Simulation summary

Q: What does r2SCAN ΔSCF on r2SCAN+rVV10 geometries give for a C atom (in CH3; bonded to 3 H, and to Ir of the surface) of the adsorbed product of the step NMe2* → NMe* + CH3* (earlier: NMe2 is adsorbed alone) on clean Ir(111) (adsorption density 0.98 nm⁻²) (remark: its lab check passed, but had no case like this; the product may have lower forms)?
A: The C 1s core-level binding energy relative to E_F (calibrated against one experimental peak) is 282.71 eV.